Computed values

solid Zn2(C6H14NO)2(Et)2 (C6H14NO has SMILES CC([O-])CCN(C)C), crystal of discrete molecules packed in P-1, 2 f.u. in the primitive cell
functional: rev-vdW-DF2
remark: the volume may be wrong, to judge by measurements
calculated density: 1.411 g cm⁻³
Γ-point frequency of the lowest optical branch: 41 cm^-1

β-silicon nitride, P–B defect pair (P_Si–B_Si), charge -1, spin 1/2, about C1 symmetry, nucleus: Si with 4 N at 1.73 to 1.74 Å, 4.89 Å from the atom with the most spin
functional: HSE06
remark: this charge is never the stable one
∫(ρ↑ − ρ↓) dV over the atom's Voronoi cell: 0.009 electrons
s-orbital spin population in the atom's PAW sphere: 0.004 electrons
p contribution to the site's PAW-sphere spin magnetisation: 0.005 electrons
d contribution to the site's PAW-sphere spin magnetisation: 0.001 electrons

clean Si(100)-p(2×2) with buckled dimers, Mo atom (in C5MoO5; bonded to 5 C, and to Si of the surface) of reacted Mo(CO)6 (split into C5MoO5 (on Si) and CO (on Si)), adsorbed at an areal density of 0.85/nm²
functional: r2SCAN on r2SCAN+rVV10 geometries
remark: other products may be lower
ground-state q_Bader(Mo): 1.28 e
Bader atomic charge q(Mo) in the core-hole final state, hole charge counted: 0.93 e
change in adsorbate Bader electron population from the ground state to the core-hole state (overestimates electron transfer): 0.40

dangling bond on a silicon atom with two Si and one O nearest neighbors, in the vicinity of the HfSiO4/Si(001) interface, distance from interface 2 0.6 Å, within Si, underside (001) face adjoining HfSiO4
functional: TASK
remark: one site in one model; one charge is only metastable; a nearby site is lower; a lower state of another sort isn't counted; the same calculation in HSE06 failed its lab check
E(0/-1) − E_V, with E_V of Si: 1.12 eV